Pd4Cu3Te [Fmmm]; r²SCAN; bare Drude plasma energy: 4.75 eV; smallest principal value of unscreened ħω_p: 3.77 eV; negative of the ratio of the real to the imaginary part of the permittivity at 633 nm: 0.35; solar absorptance αs (opaque): 39 %; luminous transmittance of a 10 nm thick film: 25 %; hyperbolic spectral bandwidth Δ(ħω): 0.00 eV
tetragonal Mg3Ni4Al [P4/mmm]; r²SCAN; bare Drude plasma energy: 5.18 eV; smallest principal value of unscreened ħω_p: 5.07 eV; first (lowest) plasmon energy: 14.91 eV; negative of the ratio of the real to the imaginary part of the permittivity at 633 nm: 0.48; solar absorptance αs (opaque): 36 %; luminous transmittance of a 10 nm thick film: 37 %
Mn6Ni16P7 [Fm-3m]; r²SCAN; bare Drude plasma energy: 1.36 eV; first (lowest) plasmon energy: 20.98 eV; solar absorptance αs (opaque): 43 %; luminous transmittance of a 10 nm thick film: 23 %; mean imaginary part of the interband dielectric function from 800 to 2500 nm: 48
hexagonal Zr4C2BiAs [P-6m2]; r²SCAN; bare Drude plasma energy: 3.74 eV; smallest principal value of unscreened ħω_p: 1.71 eV; first (lowest) plasmon energy: 18.51 eV; negative of the ratio of the real to the imaginary part of the permittivity at 633 nm: 0.14; solar absorptance αs (opaque): 43 %; luminous transmittance of a 10 nm thick film: 32 %
monoclinic Pd5B [Cm]; r²SCAN; bare Drude plasma energy: 4.75 eV; smallest principal value of unscreened ħω_p: 3.92 eV; negative of the ratio of the real to the imaginary part of the permittivity at 633 nm: 0.53; solar absorptance αs (opaque): 33 %; luminous transmittance of a 10 nm thick film: 24 %; hyperbolic spectral bandwidth Δ(ħω): 0.00 eV
CaLaAg4 [F-43m]; r²SCAN; bare Drude plasma energy: 3.87 eV; first (lowest) plasmon energy: 9.12 eV; negative of the ratio of the real to the imaginary part of the permittivity at 633 nm: 0.87; solar absorptance αs (opaque): 34 %; luminous transmittance of a 10 nm thick film: 43 %; mean imaginary part of the interband dielectric function from 800 to 2500 nm: 45
FeRu [P4/mmm]; r²SCAN; bare Drude plasma energy: 4.23 eV; smallest principal value of unscreened ħω_p: 2.30 eV; first (lowest) plasmon energy: 9.25 eV; negative of the ratio of the real to the imaginary part of the permittivity at 633 nm: 0.11; solar absorptance αs (opaque): 34 %; luminous transmittance of a 10 nm thick film: 12 %
Mg14CuGa [P-6m2]; r²SCAN; bare Drude plasma energy: 5.15 eV; first (lowest) plasmon energy: 11.38 eV; negative of the ratio of the real to the imaginary part of the permittivity at 633 nm: 2.4; solar absorptance αs (opaque): 14 %; luminous transmittance of a 10 nm thick film: 20 %; hyperbolic spectral bandwidth Δ(ħω): 0.00 eV
face-centered cubic hafnium; r²SCAN; bare Drude plasma energy: 6.08 eV; first (lowest) plasmon energy: 8.08 eV; negative of the ratio of the real to the imaginary part of the permittivity at 633 nm: 0.51; solar absorptance αs (opaque): 40 %; luminous transmittance of a 10 nm thick film: 35 %; mean imaginary part of the interband dielectric function from 800 to 2500 nm: 23
tetragonal Sr2IrPt3Si4 [P-4m2]; r²SCAN; bare Drude plasma energy: 4.17 eV; smallest principal value of unscreened ħω_p: 1.51 eV; first (lowest) plasmon energy: 16.81 eV; negative of the ratio of the real to the imaginary part of the permittivity at 633 nm: 0.37; solar absorptance αs (opaque): 40 %; luminous transmittance of a 10 nm thick film: 34 %
tetragonal TiMo5Si2 [P-4m2]; r²SCAN; bare Drude plasma energy: 4.48 eV; smallest principal value of unscreened ħω_p: 4.01 eV; first (lowest) plasmon energy: 21.67 eV; solar absorptance αs (opaque): 39 %; luminous transmittance of a 10 nm thick film: 12 %; hyperbolic spectral bandwidth Δ(ħω): 0.00 eV
rhombohedral Mg2Zr2Zn15 [R-3m]; r²SCAN; bare Drude plasma energy: 3.70 eV; smallest principal value of unscreened ħω_p: 3.48 eV; first (lowest) plasmon energy: 13.19 eV; solar absorptance αs (opaque): 40 %; luminous transmittance of a 10 nm thick film: 15 %; hyperbolic spectral bandwidth Δ(ħω): 0.00 eV